Simulation summary

amorphous Si3N4 with 4.3 NH2 and 4.3 NH per nm², methanethiol adsorbed, 1.16 nm² cell by transition-state theory on HSE06-D3(BJ)//r²SCAN+rVV10 (remark: not checked against measurements; one patch of a glass that a learned potential made; the slab has a lower form) => Arrhenius activation energy of molecular desorption (250 °C) 0.60 eV, log10 of the rate constant of molecular desorption in s⁻¹ (150 °C) 8.8, log10 of the rate constant of molecular desorption in s⁻¹ (250 °C) 10.2, log10 of the rate constant of molecular desorption in s⁻¹ (350 °C) 11.1, log10 of the rate constant of molecular desorption in s⁻¹ (450 °C) 11.7
clean (0001) surface of ruthenium, bis(ethylcyclopentadienyl)ruthenium adsorbed on a full inhibitor layer of chlorotrimethylsilane (bound by SiMe3Cl → SiC3H8Cl* + ½ H2; 1.9 per nm²), 1.57 nm² cell by transition-state theory on r²SCAN+rVV10 (remark: not checked against measurements; with estimated vibrations) => Arrhenius activation energy of molecular desorption (250 °C) 1.33 eV, log10 of the prefactor of molecular desorption in s⁻¹ (250 °C) 18.5, log10 of the rate constant of molecular desorption in s⁻¹ (150 °C) 2.6, log10 of the rate constant of molecular desorption in s⁻¹ (250 °C) 5.7, log10 of the rate constant of molecular desorption in s⁻¹ (350 °C) 7.7